ZrSc3O in Pm-3m, neutral scandium vacancy defect, 40-atom simulation cell; r2SCAN meta-GGA; density of states within about 0.4 eV of the Fermi level: 1.284 states/eV per atom
CsCl-type FeCo, substitutional titanium on the cobalt site, site fraction 1/16; r2SCAN meta-GGA (remark: doubtful); density of states within about 0.4 eV of the Fermi level: 0.386 states/eV per atom; spin polarisation near the Fermi level: -26.72 %; net spin moment of the cell: 72.89 μB; largest spin moment on one atom: 3.093 μB
Ti6Zr2Si7Ge in Cm, neutral silicon vacancy defect (site 1 of 5), 32-atom simulation cell; r2SCAN+SOC; density of states within about 0.4 eV of the Fermi level: 0.498 states/eV per atom
OsRb2F6 in Fm-3m, neutral fluorine vacancy defect, 36-atom simulation cell; r2SCAN+D3(BJ)-ATM (remark: doubtful: the cells may differ in a second way, such as a distortion that only some of them made, so their differences needn't come from the stated change); density of states within about 0.4 eV of the Fermi level: 0.289 states/eV per atom
ZrTaIr2 in P4/mmm, Ru substituting for Ir, 1 in 16; rMS-RPBEl; density of states within about 0.4 eV of the Fermi level: 0.702 states/eV per atom
A15 Mo3Si in Pm-3n, Ir substituting for Mo, 1 in 24; r2SCAN+D3(BJ)-ATM; density of states within about 0.4 eV of the Fermi level: 0.494 states/eV per atom
1T-NbS2 in P-3m1, Ni substituting for Nb, 1 in 9; vdW-DF-C09; density of states within about 0.4 eV of the Fermi level: 0.510 states/eV per atom
CsCl-type iron monosilicide; r2SCAN+SOC (remark: doubtful); density of states within about 0.4 eV of the Fermi level: 0.497 states/eV per atom
Cu2Ag7 in R-3; SOGGA11 (remark: doubtful); density of states within about 0.4 eV of the Fermi level: 0.250 states/eV per atom
Nb2Ti3C2N3 in I4/mmm; HSE06 hybrid DFT; density of states within about 0.4 eV of the Fermi level: 0.311 states/eV per atom
La2IrNi4Sb3 in P-4m2; DFT-LDA; density of states within about 0.4 eV of the Fermi level: 0.915 states/eV per atom
Zn8NbZr2Hf in Cm, neutral zinc antisite on the zirconium site (next to 1 Hf, 12 Zn and 3 Zr), 36-atom simulation cell; GGA-PBEsol; density of states within about 0.4 eV of the Fermi level: 0.783 states/eV per atom
Mn2YSi in R3m, neutral silicon vacancy defect, 32-atom simulation cell; GGA-PBEsol; density of states within about 0.4 eV of the Fermi level: 0.836 states/eV per atom; spin polarisation near the Fermi level: 1.02 %
orthorhombic lanthanum cuprate; SOGGA11; density of states within about 0.4 eV of the Fermi level: 0.157 states/eV per atom
TiZnIn2 in P4/mmm, Cu substituting for Zn, 1 in 8; GAM; density of states within about 0.4 eV of the Fermi level: 0.434 states/eV per atom
manganese aluminum (MnAl) in Pm-3m, substitutional germanium on the manganese site, site fraction 1/16; HSE06 hybrid DFT; density of states within about 0.4 eV of the Fermi level: 0.324 states/eV per atom; spin polarisation near the Fermi level: -49.20 %; net spin moment of the cell: 54.62 μB; largest spin moment on one atom: 4.047 μB
Ga3InN3As in Cm, substitutional phosphorus on the nitrogen site (next to 3 Ga and 1 In), site fraction 1/12; HSE06 hybrid DFT; density of states within about 0.4 eV of the Fermi level: 0.044 states/eV per atom
bcc vanadium; r2SCAN meta-GGA; density of states within about 0.4 eV of the Fermi level: 1.609 states/eV per atom
IrSrBa2O6 in C2/m; GGA-PBEsol; density of states within about 0.4 eV of the Fermi level: 0.363 states/eV per atom; spin polarisation near the Fermi level: 47.09 %; largest spin moment on one atom: 1.457 μB
SnGeIn4Se8 in R3m, neutral tin antisite on the indium site (6-fold site), 28-atom simulation cell; r2SCAN+D3(BJ)-ATM+SOC; density of states within about 0.4 eV of the Fermi level: 0.239 states/eV per atom
Ni2ZrSi2 in I4/mmm, substitutional indium on the silicon site, site fraction 1/10; r2SCAN meta-GGA; density of states within about 0.4 eV of the Fermi level: 0.598 states/eV per atom
ε-FeSi-type nickel monosilicide, substitutional rhodium on the silicon site, site fraction 1/16; DFT-LDA; density of states within about 0.4 eV of the Fermi level: 0.347 states/eV per atom
Sr2RhAuN in P4/mmm, As substituting for N, 1 in 6; HSE06 hybrid DFT; density of states within about 0.4 eV of the Fermi level: 0.330 states/eV per atom
WTiP2 in P-3m1; BEEF-vdW; density of states within about 0.4 eV of the Fermi level: 0.470 states/eV per atom